DFT results

a WSi2N4 homobilayer, layers parallel, sliding from AbBcBbA BcCaCcB into AbBcBbA CaAbAaC stacking (under 1 GPa of vertical compressive stress, atomic planes lettered upward, capitals mark anions) was studied in optB86b-vdW (remark: not checked against measurements), where its formation energy of a shear domain wall within the FK model equals 1.803 eV/nm, its Frenkel-Kontorova tensile soliton energy equals 3.007 eV/nm and its width of a tensile domain wall in the Frenkel–Kontorova model equals 10.78 nm.
F on O's site next to Sc on Hf's site in HfO2 (Pca21) (charge +1, spin 1/2, on the O site with 3 Hf at a mean 2.10 Å, about C1 symmetry, nucleus: Hf with 7 O at 2.03 to 2.24 Å, 2.24 Å from the atom with the most spin) was studied in DD-PBE0 on HSE06 geometries (remark: a lower, rearranged state exists; the electron may be partly the host's own; the isotropic part lacks core polarization), where its isotropic hyperfine coupling constant of ¹⁷⁷Hf equals -15.1 MHz and its ¹⁷⁷Hf anisotropic hyperfine parameter b (A∥ = a + 2b) equals -0.62 MHz.
An ordered monolayer of the thiol C6H5F9S (R-SH → RS* + ½ H2, R = 1H,1H,2H,2H-perfluorohexyl) on (0001) face of bare cobalt (3.17 molecules/nm², 1 per cell) was studied in rev-vdW-DF2 (remark: this kind of calculation missed its lab check; such changes were mostly too negative), where its Φ_coated − Φ_uncoated equals -0.71 eV.
The band of the antisymmetric Mo-O stretch of O bonded to C and three Mo (one mode per cell) at the reacting site before the step OMe* → O* + CH3* (earlier: OMe is adsorbed alone) on clean (110) surface of molybdenum (slab model with a cell area of 1.1 nm²) was studied in r²SCAN+rVV10 (remark: not checked against measurements), where its IR intensity per cell with the field normal to the surface equals 0.0 km/mol.
Within DD-PBE0 on HSE06 geometries, an In-for-Ga substitution paired with a Fe-for-Ga substitution in gallium nitride (charge 0, spin 5/2, about Cs symmetry, nucleus: Ga with 4 N at 1.94 to 1.95 Å, 3.15 Å from the atom with the most spin, mean of 2 alike) (remark: the isotropic part lacks core polarization) is found to have an isotropic hf interaction constant a of ⁶⁹Ga of 7.02 MHz and an anisotropic part (A∥ − a_iso)/2 of the ⁶⁹Ga hyperfine interaction of 1.01 MHz.
Within rev-vdW-DF2, an ordered monolayer of the amine C4H11N (R-NH2 → RNH2*, R = butyl) on bare tetragonal SrTiO3(001), TiO2-ended (remark: this kind of calculation missed its lab check) is found to have a most favorable packing density by energy per molecule (3.3 or 4.95) of 3.30 molecules/nm².
Within PBEsol on HSE06 geometries, Ti on Hf's site next to interstitial H in HfZrO4 (Pc) (polar orthorhombic phase, Hf and Zr in alternate (001) planes, charge -3, spin 1, about C1 symmetry, nucleus: O with 2 Zr at 2.12 to 2.19 Å, 1 Ti at 2.18 Å and 1 Hf at 2.19 Å, 2.18 Å from the atom with the most spin) is found to have a ¹⁷O hyperfine coupling (Axx + Ayy + Azz)/3 of 2.46 MHz, a ¹⁷O anisotropic HFCC A_aniso (A∥ = A_iso + 2A_aniso) of 0.70 MHz, a ¹⁷O quadrupole coupling constant of -0.97 MHz and a ∫(ρ↑ − ρ↓) dV over the atom's Voronoi cell of 0.030 electrons.
Within DFT (r2SCAN), an O atom (neighbours Zn at 2.03 Å (which has 5 O), In at 2.08 Å (6 O), Zn at 2.08 Å (4 O), In at 2.10 Å (4 O); 3.17 Å from the defect) at an O vacancy holding one H (charge -1; as H on metal; the missing O was bonded to 1 In, 1 Ga and 1 Zn; nearest metals Ga at 1.5 Å, In at 1.9 Å, Zn at 2.4 Å, Ga at 3.4 Å and Ga at 3.6 Å) in amorphous In-Ga-Zn oxide (In:Ga:Zn = 2:1:1) (remark: such values missed their lab check; a learned potential made the glass; it may ionize in a larger cell; metals trap two of the electrons, and in HSE06 such forms are almost never as stable as charge +1; the sign means little, as η is near 1) is found to have an electric quadrupole coupling constant C_Q of the O-17 nucleus of -2.53 MHz and an asymmetry parameter of the nuclear quadrupole interaction of 0.86.
SiF2I adsorbed on Si/Ti-terminated Ti5Si3(0001) was studied in RPBE//rev-vdW-DF2 (remark: the same calculation in rev-vdW-DF2 missed its lab check; the program warned about an electronic state; some starts fell apart, so it may be short-lived), where its formation energy relative to HF(g), SiH4(g), HI(g) and H2(g) equals -4.12 eV.
An O vacancy paired with an Al-for-Ga substitution in beta-gallium oxide (CN(Ga site) = 6 O at 2.00 Å on average, CN(O site) = 4 Ga at 2.01 Å on average, total moment 0 μ_B in the +2 charge state and 1 μ_B in the +1 charge state, using the metastable structure of the +1 charge state) was studied in HISS (remark: one charge is never the lowest (negative U); it has rearranged away from the named sites; the pair isn't bound at some charges; the host also self-traps holes; such values missed their lab check), where its vertical emission energy for radiative capture of a hole by the defect in charge state +1 equals 3.45 eV.
A Zn atom (bonded to 4 O; 2.86 Å from the defect) at an O vacancy holding one H (charge -1; as H on metal; the missing O was bonded to 1 In, 1 Ga and 2 Zn; nearest metals In at 1.6 Å, Ga at 1.6 Å, Zn at 2.5 Å, Ga at 2.9 Å and Zn at 2.9 Å) in amorphous mixed oxide of indium, gallium and zinc in the atomic proportions 1:1:2 was studied in HSE06 on r²SCAN geometries (remark: such values missed their lab check; a learned potential made the glass; metals trap two of the electrons, and in HSE06 such forms are almost never as stable as charge +1), where its C_Q (e²qQ/h) of ⁶⁷Zn equals -16.3 MHz.
F at the Al(111)/TiN(111) coincidence interface with Ti-terminated TiN (interfacial solute density of one atom per 0.90 nm², 13:12 surface cells in coincidence at 16.1°, TiN side strained by -1.7% and -1.7%) was studied in DFT (r2SCAN) (remark: not checked against measurements; an idealized interface, with no sites tried inside the TiN), where its segregation energy from its most stable form, off the lattice sites beside an empty Al site, in bulk Al (negative if bound) (most stable site) equals -0.79 eV.
Within DFT-PBEsol, a single Al adatom at a B step (with a triangular microfacet), with Ni in every second site of its edge, of Al(111) (remark: the same calculation in r2SCAN+rVV10 missed its lab check on metal adatoms; the adatom is metastable, as it's lower once it enters or rearranges the surface; the clean slab's structure differs between functionals; the added element's arrangement is assumed) is found to have a ΔE_ads at the bottom of the step, from the free atom (negative for exothermic adsorption) of -3.833 eV.
SiH3N(CH3)2 adsorbed on Si-terminated MnP-type RhSi(011) (axes b < a < c) precovered with 3.8 PF3 per nm² (periodic surface cell of 1.58 square nanometres) was studied in rev-vdW-DF2 (remark: the layer rearranges into a higher form than its reference, and a lower one may exist; an adsorbed state may be short-lived; it may split as it lands), where its q_ads (Bader) equals 0.11 e, its ΔΦ (after minus before adsorption) equals -0.46 eV and its highest harmonic wavenumber of the adsorbate equals 3089 cm^-1.
Sc/W-codoped Hf0.5Zr0.5O2 in the antipolar Pbca phase, 12.5 cation% Sc and 6.25 cation% W (fully relaxed, single Hf13Zr13Sc4W2O64 SQS) was studied in r²SCAN+rVV10 (remark: not checked against measurements), where its shortest edge length of the pseudo-cubic unit cell equals 4.995 angstrom, its intermediate pseudocubic lattice parameter equals 5.052 angstrom and its longest pseudocubic lattice parameter equals 5.222 angstrom.
Within DFT (r2SCAN), silicon carbide (No. 186) (B4 structure, fully relaxed (pure) shear in the (0001)[1-100] system) is found to have a d(Si–C) of the most stretched bond at shear strain γ = 35% of 2.141 angstrom.
Within r²SCAN on HSE06 geometries, a P-for-Si substitution paired with a F-for-O substitution in zircon (ZrSiO4) (charge +1, spin 1/2, about Cs symmetry, nucleus: Zr with 7 O at 2.11 to 2.27 Å and 1 F at 2.23 Å, 3.53 Å from the atom with the most spin) (remark: this charge is never the stable one; the isotropic part is numerically unsure by about 3 MHz; the isotropic part lacks core polarization; in a test radical the isotropic part was over 25% off the all-electron value) is found to have a ⁹¹Zr Fermi contact term A_iso of -8.94 MHz.
Within r²SCAN + harmonic transition-state theory, an undercoordinated Si atom with three C neighbours near the interface of 4H-SiC/SiO2 on the polar faces of the 4H-SiC (0.8 Å into the 4H-SiC from interface 1, the Si face, (0001), of 4H-SiC against SiO2, total charge 0, reaction: Si-H → bare Si + H on a nearby anion) (remark: one path at one site in one model; only H's modes are counted, with one too many at the saddle; no tunnelling; the same calculation in HSE06 missed its lab check) is found to have a forward H/D kinetic isotope effect at 125 °C of 1.7 and a forward H/D kinetic isotope effect at 400 °C of 1.3.
The C-F pair, with C interstitial and F substituting off-center for Ru, in ruthenium (No. 194) (supercell of 96 sites, d(C–F) = 4.79 Å, no host neighbors in common, CN(C–Ru) = 6, CN(F–Ru) = 3) was studied in DFT (r2SCAN) (remark: not checked against measurements; may include binding to the vacancy beside F; the interaction reaches far, so further shells and periodic images may matter), where its E_bind (> 0 attractive, < 0 repulsive) equals 0.189 eV.
A C interstitial defect in trigonal yttrium oxyfluoride was studied in r²SCAN with HSE06 band edges (remark: a lower state may be missing; the host's gap may be too narrow), where its double acceptor level (2-/1-) above Ev equals 4.33 eV and its double acceptor level (2-/1-) below Ec equals 2.31 eV.
The reaction O-H* + GeF4 → O-GeF3* + HF (first ligand exchange) on (0001) surface of α-Al2O3, hydroxylated with 15.3 bridging OH per nm² (computational cell spanning 1.37 nm^2) was studied in r²SCAN+rVV10, where its zero-point correction to the activation barrier (from an intermediate) equals -0.04 eV, its ZPE(TS) − ZPE(separated reactants) equals 0.00 eV, its zero-point vibrational energy (ZPVE) correction to the adsorption energy prior to reaction equals 0.02 eV and its ΔZPE (separated reactants → separated products) equals -0.08 eV.
Within hybrid DFT (HSE06), indium interstitial close to the amorphous HfO2/amorphous In3GaZn2O8 interface (0.7 Å from interface 1 on the amorphous In3GaZn2O8 side, 5 O neighbours at q = +3, 1 Hf, 3 O and 1 Zn neighbours at q = +1) (remark: one site in one model; this method missed its lab check) is found to have a U_eff (q = +2) of -1.01 eV.
Within r²SCAN+rVV10, the reaction Sn* + 4 F* + 2 Htfac(g) → Sn vacancy + SnF2(tfac)2(g) + 2 HF(g) (tfac = trifluoroacetylacetonate) at a top Sn atom (originally bonded to 6 F) on SnF4 (001) (in-plane supercell area: 1.65 nm2) (remark: this method missed its lab check on which materials etch) is found to have an overall reaction energy per removed atom of 3.65 eV.
The reaction Si-H + HCl → Si-Cl + H2 of one molecule with one Si-H bond in a-Si:H supercell of composition H12Si108 (hydrogen atomic fraction 10%) (at one 1.49 Å bond picked as typical, with the attacked Si bonded to 2 H and 2 Si, and the leaving H to 1 Si, in the product) was studied in r²SCAN+rVV10 (remark: a learned potential made the glass), where its net atomic charge on the attacked Si (Bader) equals 0.99 e and its q_Bader(Cl of the molecule) equals -0.78 e.